trigonal IrBaSbO6 (P312) by r²SCAN shifted to the HSE06 gap -> direct absorption at 589 nm 14 per μm
trigonal Cu2LiK3F9 (P-3m1) by r²SCAN shifted to the HSE06 gap -> direct absorption at 589 nm 12 per μm, efficiency of an ideal solar cell 0.5 μm thick by direct absorption 18.4 %
monoclinic InSbSeS2 (P21/m) by r²SCAN+rVV10 shifted to the HSE06 gap -> direct absorption at 589 nm 15 per μm
triclinic ZnHg2F8 (P-1) by r²SCAN+rVV10 shifted to the HSE06 gap -> direct absorption at 589 nm 79 per μm